{"formula": "V4FeW3", "sg": "Im-3m", "xc": "DFT (PBEsol)", "cell volume per atom [A^3/atom]": 14}
{"formula": "tetragonal CuAg2Mg", "sg": "I4/mmm, No. 139", "case": "under biaxial strain of -2.4% in the (110) plane", "xc": "HSE12s", "cell volume per atom [A^3/atom]": 16}
{"formula": "GeSi5", "sg": "Imm2", "case": "-1.5% uniaxial strain along [010]", "xc": "PET-MAD-S 1.6 (machine-learned potential)", "cell volume per atom [A^3/atom]": 20}
{"formula": "BaCaSnBi", "sg": "Pmmm", "xc": "hybrid DFT (HSE06)", "cell volume per atom [A^3/atom]": 34}
{"formula": "BaCdOS", "sg": "P63mc", "xc": "DFT (PBEsol)", "cell volume per atom [A^3/atom]": 23}
{"formula": "tetragonal PtTaSr", "sg": "P4/nmm, No. 129", "xc": "LAK", "cell volume per atom [A^3/atom]": 26}
{"formula": "orthorhombic ScY3Sr2O8", "sg": "Pmn21, No. 31", "xc": "SevenNet-l3i5 (machine-learned potential)", "cell volume per atom [A^3/atom]": 14}
{"formula": "cubic Ni2As", "sg": "Fm-3m, No. 225", "xc": "AM05", "cell volume per atom [A^3/atom]": 13}
{"formula": "monoclinic MgCaBa2N8", "sg": "C2, No. 5", "xc": "DFT (r2SCAN)", "cell volume per atom [A^3/atom]": 16}
{"formula": "rhombohedral Cd5PbTe6", "sg": "R3, No. 146", "xc": "DFT (PBEsol)", "cell volume per atom [A^3/atom]": 36}
{"formula": "Hf6N2O", "sg": "P-31m", "xc": "TM", "cell volume per atom [A^3/atom]": 15}
{"formula": "tetragonal Al2Ru", "sg": "I4/mmm, No. 139", "case": "+2.25% [001] uniaxial strain", "xc": "HISS", "cell volume per atom [A^3/atom]": 14}